Calculated properties

rev-vdW-DF2 predicts that the band of the O-H stretch of weakly hydrogen-bonded OH bonded to Si (the lower in wavenumber of 2 such; one mode per cell) at the reacting site before the step O-H* + O-MoCl4* → (O)2MoCl3* + HCl (earlier: MoCl5 binds at O-H and loses Cl as HCl) on amorphous SiO$_2$ surface model (OH coverage = 4.1 nm⁻²) (in-plane cell area of 1.5 nm²) (remark: not checked against measurements; one small patch, and a learned potential made the glass) has an infrared intensity (per cell, field normal to the surface) of 130 km/mol. DFT (PBEsol) gives the band of the rock of SiH3 bonded to Sn (2 modes per cell) at the reacting site after the step SiH4(g) → SiH3* + H* (at the two atoms of one dimer (bare Si and bare Sn)) on bare silicon (001) surface with a 2×1 reconstruction (in-plane cell area of 2.4 nm²) (remark: not checked against measurements; the product may have lower forms; rough, from few k-points) an infrared intensity (per cell, summed over both in-plane directions) of 62 km/mol.